{"compound": "non-crystalline CoSi", "system": "melt-and-quench model, FM starting guess for the moments", "method": "LDA on PBEsol geometries", "remark": "a learned potential made the glass", "mean magnitude of the local magnetic moments [μ_B]": 0.00, "maximum local moment size [μ_B]": 0.01}